Crystal  System  Method  Remark  Result
otherwise H-covered Si(001)-2×1 with unrebonded SB steps  reaction SiHCl3(g) → SiHCl2* + Cl* (dissociative adsorption) at two neighbouring atoms of a step's edge (bare Si and bare Si), 4.73 nm² cell  HSE06-D3(BJ)//r²SCAN+rVV10  r2SCAN+rVV10 missed its lab check on barriers; a higher saddle may lie on the way; a spin crossing wasn't calculated  activation barrier relative to the adsorbed state 0.57 eV; transition-state energy relative to the separated reactants -0.01 eV; activation energy for the back reaction 2.62 eV; overall energy barrier (largest rise from any state to a later one) 0.57 eV
α-cristobalite SiO2(101) surface with a single-silanol density of 4.9 nm⁻²  reaction O-SiMe3* + NH2 → O-SiMe2(CH2)* + NH3 (hydrogen abstraction by a radical; following O-H* + SiMe3(NMe2) → O-SiMe3* + HNMe2; the grafted Si is bonded to one O of the surface), 1.63 nm² supercell  ωB97M-V//r²SCAN+rVV10 with a CCSD(T) cluster correction  not checked against measurements; depends on whether the radical takes a hydrogen bond  activation barrier relative to the adsorbed state 0.84 eV; transition-state energy relative to the separated reactants 0.42 eV; reverse barrier height with respect to the products in their adsorbed state 0.88 eV